Task: estimate the PET-MAD-S 1.6 (machine-learned potential) result for Sc5Sb4S (Immm, #71) (uniaxial [010] strain of -2.4%).
Answer: strain energy per atom 7.164 meV/atom and applied uniaxial stress (σ > 0 for tension) -4.131 GPa

Task: estimate the DFT-PBEsol result for Cd4MgS4Te (R3m, #160) (uniaxial [0001] strain of +1.2%).
Answer: strain energy per atom 0.702 meV/atom and applied uniaxial stress (σ > 0 for tension) 0.720 GPa

Q: What does vdW-DF-cx give for KLaSn2O6 (P4/mmm) (-1.2% uniaxial strain along [100])?
A: The strain energy per atom is 1.607 meV/atom and the applied uniaxial stress (σ > 0 for tension) is -3.170 GPa.

Q: What does EAM (force field) give for FePd2Ni (P4/mmm, #123) (+2% equibiaxial strain in (001))?
A: The strain energy per atom is 2.968 meV/atom and the mean in-plane stress σ_∥ (positive = tensile) is 1.548 GPa.

Task: estimate the DFT-PBEsol result for enargite-type Cu3PSe4 (uniaxial [100] strain of +3%).
Answer: strain energy per atom 4.069 meV/atom and applied uniaxial stress (σ > 0 for tension) 2.171 GPa

Q: What does DFT (LDA) give for CoFeCrYC (Pmmm, #47) ((001)-plane biaxial strain: -4.5%, cell clamped out of plane) (remark: doubtful)?
A: The strain energy per atom is 81.16 meV/atom and the mean in-plane stress σ_∥ (positive = tensile) is -26.68 GPa.

Task: estimate the DFT-PBEsol result for Ag3Zn6Ga2BO12 (I222) (+1.5% biaxial strain in the (010) plane).
Answer: strain energy per atom 1.728 meV/atom and mean in-plane stress σ_∥ (positive = tensile) 1.551 GPa

Q: What does DFT-PBEsol give for chalcopyrite SnZnAs2 (uniaxial [110] strain of +2.4%)?
A: The strain energy per atom is 3.597 meV/atom and the applied uniaxial stress (σ > 0 for tension) is 1.960 GPa.

Q: What does PET-OMAD-S (machine-learned potential) give for Zn2Cd3Te5 (Cm, #8) ((100)-plane biaxial strain: +1.6%, cell clamped out of plane)?
A: The strain energy per atom is 4.883 meV/atom and the mean in-plane stress σ_∥ (positive = tensile) is 1.481 GPa.

Task: estimate the DFT-PBEsol result for Al3AuIn3Ge2 (P-62m, #189) (+1.2% equibiaxial strain in (10-10)) (remark: doubtful).
Answer: strain energy per atom 2.084 meV/atom

Q: What does PET-MAD-S 1.6 (machine-learned potential) give for Zn3LiKO4 (Cm, #8) ((001)-plane biaxial strain: +1.5%, cell clamped out of plane)?
A: The strain energy per atom is 3.423 meV/atom and the mean in-plane stress σ_∥ (positive = tensile) is 2.904 GPa.

Task: estimate the LAK result for In2B2Al3As7 (R3m, #160) (-3% equibiaxial strain in (0001)).
Answer: strain energy per atom 20.34 meV/atom and mean in-plane stress σ_∥ (positive = tensile) -5.006 GPa

Task: estimate the MACE-MPA-0 (machine-learned potential) result for Mn7Ir (Fm-3m, #225) (uniaxial [001] strain of +1%).
Answer: strain energy per atom 0.488 meV/atom and applied uniaxial stress (σ > 0 for tension) 1.373 GPa

Task: estimate the N12 result for GaIn5Sb5As (P3m1, #156) (-0.75% equibiaxial strain in (0001)).
Answer: strain energy per atom 1.166 meV/atom and mean in-plane stress σ_∥ (positive = tensile) -0.725 GPa

Task: estimate the GFN1-xTB (tight binding) result for Ga3In2As5 (Imm2, #44) ((001)-plane biaxial strain: +3%, cell clamped out of plane).
Answer: strain energy per atom 16.66 meV/atom and mean in-plane stress σ_∥ (positive = tensile) 3.376 GPa

Q: What does MACE-MPA-0 (machine-learned potential) give for Al4InAs4Sb (R3m, #160) (+0.5% equibiaxial strain in (0001))?
A: The strain energy per atom is 0.498 meV/atom and the mean in-plane stress σ_∥ (positive = tensile) is 0.618 GPa.

Task: estimate the DFT-PBEsol result for In5GaN2As4 (Cm) (-3% biaxial strain in the (010) plane).
Answer: strain energy per atom 13.73 meV/atom and mean in-plane stress σ_∥ (positive = tensile) -3.222 GPa

Task: estimate the MEAM (force field) result for A15 PdV3 (Pm-3n, #223) (uniaxial [111] strain of +1.5%).
Answer: strain energy per atom 1.738 meV/atom and applied uniaxial stress (σ > 0 for tension) 2.607 GPa

Q: What does rVV10 give for C6H8Al2O4 (P-1, #2) (uniaxial [001] strain of +2%)?
A: The strain energy per atom is 0.092 meV/atom and the applied uniaxial stress (σ > 0 for tension) is 0.140 GPa.

Task: estimate the DFT-PBEsol result for Ga2In4P5As (P3m1, #156) (uniaxial [1-100] strain of +3%).
Answer: strain energy per atom 6.029 meV/atom and applied uniaxial stress (σ > 0 for tension) 2.714 GPa

Q: What does rVV10 give for C4H8N2O4 (C2/m, #12) (shear strain of +2.4% between the [100] and [010] directions)?
A: The strain energy per atom is 0.194 meV/atom and the shear stress σ_s is 0.276 GPa.

Task: estimate the SevenNet-0 (machine-learned potential) result for L10 IrTi (uniaxial [110] strain of +0.8%).
Answer: strain energy per atom 0.347 meV/atom and applied uniaxial stress (σ > 0 for tension) 0.887 GPa

Task: estimate the PET-OMat-S (machine-learned potential) result for Cr6IrRh (Pm-3) (-1% biaxial strain in the (001) plane).
Answer: strain energy per atom 3.495 meV/atom and mean in-plane stress σ_∥ (positive = tensile) -4.540 GPa

Task: estimate the DFT-r2SCAN result for stannite-type SnZnCu2S4 (uniaxial [110] strain of +1.5%).
Answer: strain energy per atom 1.208 meV/atom and applied uniaxial stress (σ > 0 for tension) 1.364 GPa

Q: What does vdW-DF3-opt1 give for HfPtGe (Pnma) (+1.5% biaxial strain in the (010) plane)?
A: The strain energy per atom is 6.529 meV/atom and the mean in-plane stress σ_∥ (positive = tensile) is 4.092 GPa.

Q: What does PET-OMat-S (machine-learned potential) give for MnSrSb2 (P4/nmm, #129) (-0.75% equibiaxial strain in (001))?
A: The strain energy per atom is 0.949 meV/atom and the mean in-plane stress σ_∥ (positive = tensile) is -0.741 GPa.

Q: What does DFT-PBEsol give for beta-Li3PO4 (Pmn2_1, #31) (uniaxial [100] strain of -3%)?
A: The strain energy per atom is 3.140 meV/atom and the applied uniaxial stress (σ > 0 for tension) is -3.221 GPa.

Q: What does PET-OMat-S (machine-learned potential) give for a two-dimensional crystal of TiCl3 (+4% uniaxial strain along the shortest lattice vector)?
A: The strain energy per atom is 3.326 meV/atom and the 2D uniaxial stress σ (positive in tension) is 0.758 N/m.

Q: What does SevenNet-0 (machine-learned potential) give for Heusler AlCo2Ti (Fm-3m, #225) (ε = +3% along [001], all other strain components zero)?
A: The strain energy per atom is 6.296 meV/atom and the applied uniaxial stress (σ > 0 for tension) is 5.260 GPa.

Q: What does PET-OMat-S (machine-learned potential) give for PdTe2 (P-3m1, #164) (-3% equibiaxial strain in (10-10))?
A: The strain energy per atom is 13.03 meV/atom and the mean in-plane stress σ_∥ (positive = tensile) is -2.635 GPa.

Task: estimate the SevenNet-l3i5 (machine-learned potential) result for Ge10Sn3SiC2 (Cm, #8) (ε = +3.6% along [010], all other strain components zero).
Answer: strain energy per atom 7.990 meV/atom and applied uniaxial stress (σ > 0 for tension) 3.130 GPa

Q: What does DFT-PBEsol give for CuBaPS4 (I-4, #82) (+1.5% equibiaxial strain in (001))?
A: The strain energy per atom is 1.351 meV/atom and the mean in-plane stress σ_∥ (positive = tensile) is 0.619 GPa.